First-principles data

Ga2TeSe, sheet, two layers, turned 180°, Se over Ga by PET-MAD-S 1.6+D3(BJ) (machine-learned potential) → bilayer E_bind per unit area 0.287 J/m^2